Computed values

| Compound | Symmetry | Method | Remark | Result |
|---|---|---|---|---|
| Cu<sub>2</sub>GaInS<sub>4</sub> | I-4 | r2SCAN + spin-orbit coupling | The undoped crystal's own electrons and holes change the coefficient by 10 μV/K or more up to 10¹⁹ per cm³ at 900 K, and the second set's often at heavier doping and lower temperature too. Those values hang on the gap, and on giving electrons and holes the same relaxation time. r2SCAN usually makes a gap too narrow. HSE06 gives these bands a gap of 1.67 eV | intrinsic charge-carrier density (n<sub>i</sub>, 600 K) 1.6e+16 cm⁻³; intrinsic charge-carrier density (n<sub>i</sub>, 900 K) 4.4e+17 cm⁻³ |
| Cu<sub>2</sub>HgO<sub>4</sub> | I4<sub>1</sub>/a | r2SCAN + spin-orbit coupling | The undoped crystal's own electrons and holes change the coefficient by 10 μV/K or more up to 10²⁰ per cm³ at 600 K and up to 10²¹ at 900 K, and the second set's often at heavier doping and lower temperature too. Those values, of which some even have their sign reversed, hang on the gap, and on giving electrons and holes the same relaxation time. r2SCAN usually makes a gap too narrow. HSE06 gives these bands a gap of 1.58 eV | intrinsic charge-carrier density (n<sub>i</sub>, 300 K) 2.5e+16 cm⁻³; intrinsic charge-carrier density (n<sub>i</sub>, 600 K) 6.7e+18 cm⁻³; intrinsic charge-carrier density (n<sub>i</sub>, 900 K) 5.6e+19 cm⁻³ |
| Ir<sub>2</sub>NbSb<sub>2</sub>Sc | Pmn2<sub>1</sub> | r2SCAN + spin-orbit coupling | The undoped crystal's own electrons and holes change the coefficient by 10 μV/K or more up to 10¹⁸ per cm³ at 600 K and up to 10¹⁹ at 900 K, and the second set's often at heavier doping and lower temperature too. Those values, of which some even have their sign reversed, hang on the gap, and on giving electrons and holes the same relaxation time. HSE06 gives these bands a gap of 0.94 eV | intrinsic charge-carrier density (n<sub>i</sub>, 300 K) 6.8e+14 cm⁻³; intrinsic charge-carrier density (n<sub>i</sub>, 600 K) 4.2e+17 cm⁻³; intrinsic charge-carrier density (n<sub>i</sub>, 900 K) 4.8e+18 cm⁻³ |
| In<sub>3</sub>S<sub>8</sub>TiY<sub>3</sub> | R-3m | HSE06 + spin-orbit coupling | - | intrinsic charge-carrier density (n<sub>i</sub>, 300 K) 2.2e+16 cm⁻³; intrinsic charge-carrier density (n<sub>i</sub>, 600 K) 1.3e+18 cm⁻³; intrinsic charge-carrier density (n<sub>i</sub>, 900 K) 7.1e+18 cm⁻³ |
| S<sub>2</sub>Sn | R-3m | r2SCAN + spin-orbit coupling | - | intrinsic charge-carrier density (n<sub>i</sub>, 900 K) 2.1e+16 cm⁻³ |
| Al<sub>4</sub>As<sub>3</sub>Sb | P-43m | r2SCAN + spin-orbit coupling | The undoped crystal's own electrons and holes change the coefficient by 10 μV/K or more up to 10¹⁸ per cm³ at 900 K, and the second set's often at heavier doping and lower temperature too. Those values hang on the gap, and on giving electrons and holes the same relaxation time. r2SCAN usually makes a gap too narrow. HSE06 gives these bands a gap of 1.21 eV | intrinsic charge-carrier density (n<sub>i</sub>, 600 K) 2e+15 cm⁻³; intrinsic charge-carrier density (n<sub>i</sub>, 900 K) 9.1e+16 cm⁻³ |
| CuIn<sub>3</sub>P<sub>2</sub>Te<sub>2</sub> | P-4m2 | HSE06 + spin-orbit coupling | - | intrinsic charge-carrier density (n<sub>i</sub>, 600 K) 1e+16 cm⁻³; intrinsic charge-carrier density (n<sub>i</sub>, 900 K) 2.2e+17 cm⁻³ |
| CaPtSi | P213 | r2SCAN + spin-orbit coupling | The undoped crystal's own electrons and holes change the coefficient by 10 μV/K or more up to 10²¹ per cm³ at 300 K, up to 10²¹ at 600 K and up to 10²¹ at 900 K, and the second set's often at heavier doping and lower temperature too. Those values hang on the overlap, and on giving electrons and holes the same relaxation time. HSE06 gives these bands no gap | intrinsic charge-carrier density (n<sub>i</sub>, 300 K) 1.3e+21 cm⁻³; intrinsic charge-carrier density (n<sub>i</sub>, 600 K) 1.4e+21 cm⁻³; intrinsic charge-carrier density (n<sub>i</sub>, 900 K) 1.4e+21 cm⁻³ |